Sn3PS4F3 (space group R3) by DFT-r2SCAN -> mean on site force constant (Sn) 121 N/m, mean on site force constant (P) 360 N/m, mean on site force constant (S) 140 N/m, mean on site force constant (F) 77 N/m
CuCo3Sn2S8 (space group Imm2) by DFT-r2SCAN -> mean on site force constant (Cu) 65 N/m, mean on site force constant (Co) 168 N/m, mean on site force constant (Sn) 196 N/m, mean on site force constant (S) 157 N/m